DFT results

Within r²SCAN+rVV10, one HF molecule in SiO2 glass (remark: not checked against measurements; a learned potential made the glass; in some cells a lower path may be missing, or one of the path's saddles is unconfirmed, so the barrier may be too low) is found to have a 5-cell median of the bottleneck energy on the easiest permeation path through the glass, relative to the permeant in vacuum of -0.03 eV, a gas permeation activation barrier with zero-point vibrational energy (free gas to the highest point on the easiest path through the amorphous matrix, median for 5 cells) of 0.05 eV, an activation energy for diffusion, from the most stable site to the top of the easiest path through the glass (median of 5 cells) of 0.47 eV and a median ZPE-corrected diffusion barrier over 5 cells, from the most stable site to the highest point of the easiest path through the amorphous network of 0.47 eV.
One CH4 molecule in amorphous organosilicate dielectric (SiCOH) averaging 0.67 methyl groups per silicon atom (simulated as Si27C18O45H54) (bottleneck geometry for a single cell: centre to nearest atom of the empty glass 1.4 Å, shortest guest–glass separation H···H 2.01 Å) was studied in r²SCAN+rVV10 (remark: not checked against measurements; the glass is a bond-switching model; what the saddle joins is unconfirmed; the barrier is only a lower bound for its path; one of the path's saddles is unconfirmed, so the barrier may be too low; a lower path may be missing), where its gas permeation barrier, taken as the maximum insertion energy along the easiest path through the glass with respect to the free gas equals 0.39 eV, its E_a for diffusion (highest transition state on the easiest route through the glass vs. the most stable site) equals 0.65 eV and its zero-point energy (ZPE) correction to the energy barrier for permeation equals 0.08 eV.